First-principles data

Formula  Space group  Case  Functional  Remark  Result  measured
monoclinic HgZn<sub>4</sub>S<sub>2</sub>Te<sub>3</sub>  Cm  -  Stillinger-Weber (force field)  without LO-TO splitting  highest-frequency Γ mode without LO–TO splitting 420 cm^-1  -
tetragonal WSbBi  I4/mmm  +1.6% uniaxial deformation along [001]  HSE  -  near-Fermi-level density of states (DOS, window half-width ≈ 0.2 eV) 0.329 states/eV per atom  -
tetragonal MoW<sub>4</sub>Ge<sub>3</sub>  I4/mcm  -  PET-MAD-S 1.6 (machine-learned potential)  -  VRH shear modulus G 100.3 GPa; VRH-averaged elastic modulus E 261.2 GPa; second-order elastic constant C<sub>11</sub> 385.5 GPa; second-order elastic constant C<sub>12</sub> 144.8 GPa; second-order elastic constant C<sub>13</sub> 132.8 GPa; second-order elastic constant C<sub>33</sub> 383.1 GPa  -
rhombohedral AlV<sub>3</sub>Mn<sub>2</sub>S<sub>8</sub>  R-3m  -  HSE  -  E<sub>form</sub> -1.3 eV atom⁻¹  -
BeO  P42/mnm  -2% uniaxial strain along [100]  HSE  -  theoretical bandgap energy 9.3 eV  unstrained BeO (P63mc): band gap 10.5 eV (300 K, average over anisotropy)
tetragonal Tl<sub>2</sub>Fe<sub>5</sub>Cr  I4/mmm  -  r²SCAN  doubtful  second-order elastic constant C<sub>44</sub> 46.00 GPa; maximum local spin moment 3.183 μ_B  -
trigonal PbCa<sub>2</sub>O<sub>3</sub>  P-3m1  -  GGA-PBEsol  -  lowest optical-branch frequency at the BZ center (negative for an imaginary mode) 43.24 cm^-1; mean electronic dielectric constant ε<sub>∞</sub> 5.441; n<sub>∞</sub> (orientational average) 2.333; linear birefringence (e-ray index minus o-ray index) -0.157  -
trigonal FeBaS<sub>2</sub>O<sub>8</sub>  P-3m1  -0.75% uniaxial deformation along [0001]  r2SCAN0  -  theoretical bandgap energy 5.2 eV  -